Calculated properties

With r²SCAN+U, we obtain for α-calcium chromite an average on-site force constant of Ca of 138 N/m, an average on-site force constant of Cr of 378 N/m and an average on-site force constant of O of 221 N/m.
With r²SCAN+rVV10, we obtain for Li(O₂)₄ in P2/m an average on-site force constant of Li of 40 N/m and an average on-site force constant of O of 340 N/m.
With r²SCAN, we obtain for LiBaBS₃ in P2₁/c an average on-site force constant of Li of 40 N/m, an average on-site force constant of Ba of 57 N/m, an average on-site force constant of B of 287 N/m and an average on-site force constant of S of 149 N/m.
Calculations on CuV3O8 in P-1 with r²SCAN yield an average on-site force constant of Cu of 191 N/m, an average on-site force constant of V of 579 N/m and an average on-site force constant of O of 233 N/m.
Calculations on Rb₂CoF₆ in Fm3̄m with r²SCAN+U yield an average on-site force constant of Rb of 37 N/m, an average on-site force constant of Co of 737 N/m and an average on-site force constant of F of 139 N/m.
With r²SCAN+rVV10, we obtain for zinc phosphorus trisulfide (Zn₂P₂S₆) in C2/m an average on-site force constant of Zn of 53 N/m, an average on-site force constant of P of 380 N/m and an average on-site force constant of S of 155 N/m.
With r²SCAN+rVV10, we obtain for CaSb₂F₁₂ in P1̄ an average on-site force constant of Ca of 144 N/m, an average on-site force constant of Sb of 814 N/m and an average on-site force constant of F of 165 N/m.
With r²SCAN, we obtain for NaBS₂O₈ in P2/c an average on-site force constant of Na of 38 N/m, an average on-site force constant of B of 482 N/m, an average on-site force constant of S of 1295 N/m and an average on-site force constant of O of 421 N/m.
With r²SCAN, we obtain for CuCdGaS₃ in Cm an average on-site force constant of Cu of 61 N/m, an average on-site force constant of Cd of 98 N/m, an average on-site force constant of Ga of 169 N/m and an average on-site force constant of S of 149 N/m.
Calculations on AgInP₂Se₆ in P3̄1c with r²SCAN+rVV10 yield an average on-site force constant of Ag of 23 N/m, an average on-site force constant of In of 98 N/m, an average on-site force constant of P of 281 N/m and an average on-site force constant of Se of 119 N/m.
Calculations on FeSn₂F₆ in P1̄ with r²SCAN+U+rVV10 yield an average on-site force constant of Fe of 164 N/m, an average on-site force constant of Sn of 118 N/m and an average on-site force constant of F of 75 N/m.
With r²SCAN+U, we obtain for TiVO₄ in C2/m an average on-site force constant of Ti of 342 N/m, an average on-site force constant of V of 448 N/m and an average on-site force constant of O of 230 N/m.
Calculations on MgGaMoO₄ in Imma with r²SCAN+U yield an average on-site force constant of Mg of 177 N/m, an average on-site force constant of Ga of 323 N/m, an average on-site force constant of Mo of 400 N/m and an average on-site force constant of O of 230 N/m.
Calculations on CdIn4P4Se in R3m with r²SCAN+rVV10 yield an average on-site force constant of Cd of 95 N/m, an average on-site force constant of In of 145 N/m, an average on-site force constant of P of 164 N/m and an average on-site force constant of Se of 121 N/m.
Calculations on Sr3BCNCl2 in Pnma with r²SCAN yield an average on-site force constant of Sr of 94 N/m, an average on-site force constant of B of 482 N/m, an average on-site force constant of C of 276 N/m, an average on-site force constant of N of 297 N/m and an average on-site force constant of Cl of 50 N/m.
Calculations on Na₂ZnB₆O₁₁ in C2/c with r²SCAN yield an average on-site force constant of Na of 42 N/m, an average on-site force constant of Zn of 204 N/m, an average on-site force constant of B of 628 N/m and an average on-site force constant of O of 433 N/m.